We ran r²SCAN on CaSc₄Al₅ [P4/mmm] and found that its ρλ product along the least favorable axis is 60.4 ×10⁻¹⁶ Ω m².

When V₃RuRh₂ [Cmmm] is calculated with r²SCAN, the ρλ product along the least favorable axis is 17.6 ×10⁻¹⁶ Ω m².

We ran r²SCAN on Ca₇In₁₀ [R-3m] and found that its ρλ product along the least favorable axis is 35.8 ×10⁻¹⁶ Ω m².

When ZnSc₄Se₃ [Cmmm] is calculated with r²SCAN, the ρλ product along the least favorable axis is 33.8 ×10⁻¹⁶ Ω m².

When MgCrAu₆ [P4/mmm] is calculated with r²SCAN, the ρλ product along the least favorable axis is 11.7 ×10⁻¹⁶ Ω m² and the degree of spin polarization of the current is -10 %.

We ran r²SCAN on Zr₄ZnGa₃ [Pmm2] and found that its ρλ product along the least favorable axis is 28.8 ×10⁻¹⁶ Ω m².

When Zr₅TiZn₄ [P4/mmm] is calculated with r²SCAN, the ρλ product along the least favorable axis is 38.1 ×10⁻¹⁶ Ω m².

We ran r²SCAN on Mg₄PdZn₃ [P4/mmm] and found that its ρλ product along the least favorable axis is 12.6 ×10⁻¹⁶ Ω m².

When BaPtGa₃ [I4mm] is calculated with r²SCAN, the ρλ product along the least favorable axis is 22.4 ×10⁻¹⁶ Ω m².

We ran r²SCAN on Sc₃Zn₄Ge₂ [P-62m] and found that its ρλ product along the least favorable axis is 27.4 ×10⁻¹⁶ Ω m².

When Sr₂RuIrIn₄ [Amm2] is calculated with r²SCAN, the ρλ product along the least favorable axis is 47.9 ×10⁻¹⁶ Ω m².

When Ca₃Pd₂Cu₇ [R-3m] is calculated with r²SCAN, the ρλ product along the least favorable axis is 13.5 ×10⁻¹⁶ Ω m².